W-Pt compound WPt5 (space group Cmmm, orthorhombic) | r2SCAN | mean Bader basin volume (W) 12.3 Å³ | mean Bader basin volume (Pt) 15.9 Å³
Ti2Fe2Co2InGa (space group P-4m2, tetragonal) | r2SCAN | log moment slope with log volume 1.83 | hydrostatic bulk modulus 139 GPa
Mn-Ga-Al compound Mn3Ga2Al2 (space group C2/m, monoclinic) | r2SCAN | elastic constant (C46) 12.2 GPa
Cs2KLuSb2 (cesium potassium lutetium antimonide) (space group Ibam, orthorhombic) | r²SCAN+rVV10 | electrons per atom (filled shells, Cs 5p) 6.0 | band centre from the valence band top (filled shells, Cs 5p) -9.58 eV | electrons per atom (filled shells, K 3p) 6.0 | band centre from the valence band top (filled shells, K 3p) -14.55 eV | electrons per atom (filled shells, Lu 5d) 1.9 | electrons per atom (filled shells, Lu 4f) 14